First-principles data

With DD-PBE0, we obtain for a substitutional fluorine impurity (F_O) in amorphous InGaZnO4 prepared by melt quenching at 3 K/ps (O site coordinated by one Ga (1.88 Å), two Zn (2.02, 2.10 Å) and one In (2.29 Å) in the pristine host) (remark: a learned potential made the glass; not checked against measurements; one site in one model) a reaction energy of filling the O vacancy (negative if favourable) (from ½F2, charge 0 when empty and +1 when filled, Fermi level at the conduction band minimum) of -4.41 eV and a reaction energy of filling the O vacancy (negative if favourable) (from ½F2, charge +2 when empty and +1 when filled, Fermi level at the conduction band minimum) of -4.79 eV.